{"compound": "SiF2N(CH3)2 adsorbed on a Si-terminated ZrSi2(021) slab (axes c < a < b)", "method": "rev-vdW-DF2", "remark": "this method missed its lab check", "formation energy relative to CH4(g), NH3(g), SiH4(g), HF(g) and H2(g) [eV]": -2.28}
{"compound": "beta-silicon nitride", "system": "C_Si-Hf_Si pair, M_tot = 0 μ_B at q = -2, M_tot = 1 μ_B at q = -3", "method": "HSE06", "remark": "it has rearranged away from the named sites", "(-3/-2) charge transition level above the VBM [eV]": 4.68, "(-3/-2) charge transition level below the CBM [eV]": 1.09}
{"compound": "4H-silicon carbide", "system": "B_C-Be_Si pair, lowest-energy configuration for each charge state", "method": "DD-r²SCAN", "remark": "the pair may not be bound; not checked against measurements", "P_min (q = -3, EF at VBM), lowest principal value of the elastic dipole tensor Pij (P > 0 for expansion) [eV]": 3.4, "intermediate principal value of the elastic dipole tensor (positive = expansive) for charge state -3, Fermi level at the VBM [eV]": 3.7, "largest principal elastic dipole component, q = -3, Fermi level referenced to and set at the VBM (positive sign for lattice dilation) [eV]": 15.4}
{"compound": "gaseous Sc(OEt)3", "system": "name: triethoxoscandium", "method": "ωB97M-V//ωB97X-D3(BJ)", "remark": "not checked against measurements", "IE_v [eV]": 9.32, "adiabatic IP [eV]": 8.69, "EA (vertical) [eV]": 0.01, "electron affinity E(optimized neutral) − E(optimized anion) [eV]": 0.18, "VDE of the anion [eV]": 0.55}
{"compound": "non-crystalline SiO2 with free OH at an areal density of 1.4 nm⁻²", "system": "etch step (*O)SiF3 + HF(g) → *OH + SiF4(g) (HF breaking the last Si-O back bond, with a neighbouring group of the surface as the proton's relay; once the site has reacted with 2 HF), at the silicon atom originally bound to fluorine at 1.56, 1.57 and 1.58 Å and to oxygen at 1.59 Å, with the 1.59 Å bond being cleaved, 1.45 nm² slab model", "method": "r²SCAN+rVV10", "remark": "one patch of a glass that a learned potential made; one site of one small amorphous model; the surface is metastable, as it has a lower form", "ΔE_ZPE of adsorption into the pre-reaction state [eV]": 0.08, "ΔE_ZPE (separated reactants → separated products) [eV]": 0.06}
{"compound": "gas-phase reaction Mo(MeCp)(CO)(NO) + SiH(OSiH3)3 → MoH(Si(OSiH3)3)(MeCp)(CO)(NO)", "system": "second reactant: a molecular model of a hydride; surface modeled: silica", "method": "ωB97X-D3(BJ)", "remark": "the bond is only partly broken in the product", "q_Hirshfeld(Mo) in the product [e]": 0.34}
{"compound": "XeF2 adsorbate on a hydroxylated monoclinic HfO2(001) surface with a bridging OH coverage of 7.6 per nm²", "system": "undissociated, 0.95 molecules/nm²", "method": "r²SCAN+rVV10", "remark": "not checked against measurements; at best metastable, as a reacted form is lower in r2SCAN+rVV10", "E_ads (negative for stable adsorption) [eV]": -0.81}
{"compound": "cubic indium phosphide", "space_group": "F-43m", "system": "P_In defect, charge +1, spin 1/2, about C3v symmetry, nucleus: In with 4 P at 2.56 to 2.57 Å, 10.51 Å from the atom with the most spin, mean of 3 alike", "method": "HSE06", "remark": "its structure isn't quite that of the measured centre; the isotropic part lacks core polarization", "A_iso(¹¹⁵In) [MHz]": 23.3, "anisotropic ¹¹⁵In hyperfine interaction constant b (A∥ = a + 2b) [MHz]": 0.96}
{"compound": "cluster of 3 Re atoms on a MoTe2 monolayer", "system": "lowest-energy geometry found, no chemical reaction with the support", "method": "PBEsol", "remark": "the same calculation in r2SCAN+rVV10 missed its lab check; rests on an intact structure that is metastable against reacting with the surface; a cluster changed between flat and heaped in this method; the flat form isn't level", "energy per atom relative to the bulk metal [eV]": 4.33, "energy released per atom on forming the adsorbed cluster from free gas-phase atoms (positive if exothermic) [eV]": 4.45}
{"compound": "amorphous InGaZnO_x (In/Ga/Zn molar ratio 2/3/1)", "system": "In atom (bonded to 6 O; 3.86 Å from the defect) at interstitial H (charge +1; as a hydroxyl; nearest metals In at 2.5 Å, In at 2.6 Å, In at 2.8 Å, In at 2.9 Å and Ga at 3.1 Å)", "method": "LAK on r²SCAN geometries", "remark": "such values missed their lab check, which had only other elements; a learned potential made the glass", "¹¹⁵In nuclear quadrupole coupling constant (C_Q) [MHz]": 223}
{"compound": "cubic ordered Ga0.875Al0.125As", "space_group": "F-43m", "system": "Pt_i defect, chemically ordered alloy", "method": "HSE06", "remark": "this charge state isn't settled", "Pt–As nearest-neighbour bond length for charge +1 [Å]": 2.47}
{"compound": "gaseous Hf(NMe2)(OH)", "system": "name: (dimethylamido)(hydroxo)hafnium", "method": "binary-encounter-Bethe (BEB) theory on G0W0 levels//ωB97X-D3(BJ)", "remark": "not checked against measurements", "total ionization cross section at an incident electron energy of 50 eV [Å²]": 16.3, "total ionization cross section at an incident electron energy of 70 eV [Å²]": 16.7, "total ionization cross section at an incident electron energy of 100 eV [Å²]": 16.0, "total ionization cross section at an incident electron energy of 200 eV [Å²]": 12.5, "total ionization cross section at an incident electron energy of 500 eV [Å²]": 7.32, "total ionization cross section at an incident electron energy of 1000 eV [Å²]": 4.43}